When Rb4AuI2Cl (P-1) is calculated with r2SCAN, the volume is 45.2 Å³ per atom.
We ran LDA on Ir₃Pt₂Ni (No. 12) and found that its volume is 13.6 Å³ per atom.